First-principles data

r²SCAN run on ferroelectric LiNbO₃, substitutional Ir impurity at the Nb site (remark: the spin is unsure) finished: unpaired electron number in the q = +4 state = 0.0, unpaired electron number in the q = +3 state = 1, unpaired electron number in the q = +2 state = 2, unpaired electron number in the q = +1 state = 3, unpaired electron number in the q = 0 state = 2, unpaired electron number in the q = -1 state = 1
r²SCAN+rVV10//rev-vdW-DF2 run on CH₃CH₂I(ads) → CH₃CHI(ads) + H(ads) on acetylacetonate-covered Mo(110) (2.3 ligands/nm²), 1.75 nm² cell, acac: acetylacetonate (remark: the same calculation in rev-vdW-DF2 missed its lab check on clean surfaces' barriers; an adsorbed state may be short-lived; the layer has a lower arrangement that the search missed) finished: reverse reaction barrier with respect to separately adsorbed products = 1.13 eV
harmonic transition-state theory on rev-vdW-DF2 run on the reaction Ru(CH3)Cp(CO)2* → RuCp(CO)2* + CH3* on Ru(0001) precovered with 6.3 CH3 per nm², 1.59 nm² cell (remark: this method missed its lab check on clean surfaces' barriers; the layer rearranges into a higher form than its reference, and a lower one may exist; the search may have missed a lower arrangement of the layer; any barrier to entering the layer is left out; may be too fast, as any rise to the separated fragments isn't counted) finished: decadic logarithm of the reactive sticking coefficient at 300 °C in the absence of blocking by the layer = -3.5
r²SCAN+rVV10 run on (0001) surface of β-Si₃N₄ bearing 6.0 NH₂ and 6.0 NH per square nanometer, band of the symmetric N-H stretch of weakly hydrogen-bonded NH2 bonded to Hf and Si (one mode per cell) at the reacting site before the step N-HfCl3* + N2H4 → N-HfCl2(NHNH2)* + HCl (earlier: HfCl4 binds at N-H and loses Cl as HCl), 1.5 nm² per periodic cell (remark: such values missed their lab check in r2SCAN+rVV10; rough for a hydrogen-bonded group) finished: Morse-corrected vibrational frequency = 3295 cm-1